Computed values

triclinic sodium ferrate(IV) [P-1, no. 2], (0 0 1)-oriented surface, Na termination above O, from the bulk band edges
functional: HSE06 hybrid DFT
ionisation energy: 4.6 eV

MgCdTe2 [Pmc21], (010) surface, ending in CdTe over MgTe, from the bulk band edges
functional: r2SCAN+rVV10
ionisation energy: 6.0 eV

BiCuPdS3 [P212121], (001) surface, ending in Cu over 2 S, from the bulk band edges
functional: HSE06 hybrid DFT
ionisation energy: 5.7 eV

clinopyroxene magnesium metagermanate(0 1 0), 2 O termination above Mg, from the bulk band edges
functional: HSE06 hybrid DFT
ionisation energy: 7.9 eV